Calculated properties

Compound, System, Functional, Mean internuclear distance r of the bonds taking part in the stretch [Å], Cartesian spring constant between the bonded atoms along the internuclear axis [eV/Å²], H-bond contact distance between H and O [Å]
"SiO2(101) (α-cristobalite, 4.9 single silanols/nm²)", "band of the O-H stretch of weakly hydrogen-bonded OH bonded to Si (the higher in wavenumber of 2 such; 2 modes per cell) at the reacting site before the step O-SiMe3* + AlCl3 → O-AlCl2* + SiMe3Cl (earlier: SiMe3(NMe2) binds at O-H and loses NMe2 as HNMe2), supercell cross-section 1.6 nm²", r2SCAN+rVV10, 0.965, 48.6, 2.42